Task: estimate the LDA result for a bilayer of WSiGeN4 (N-Si-N-W-N-Ge-N from the bottom) on WSiGeN4 (N-Ge-N-W-N-Si-N from the bottom) in AbBcBbA AcCbCcA stacking (stacking written from the bottom layer up, anion sites capitalized) (remark: not checked against measurements).
Answer: energy relative to AbBcBbA BaAcAaB stacking 74.95 meV per unit cell and interlayer spacing between the facing atomic planes 3.635 Å